DFT results

[PBEsol on HSE06 geometries] cubic GaAs, vacancy-vacancy pair (VAs–VGa), charge -1, spin 1/2, about Cs symmetry, nucleus: As with 4 Ga at 2.45 to 2.46 Å, 6.22 Å from the atom with the most spin (remark: this charge is never the stable one): quadrupole coupling constant e²qQ/h of ⁷⁵As = -4.43 MHz, Voronoi spin population of the atom = 0.016 electrons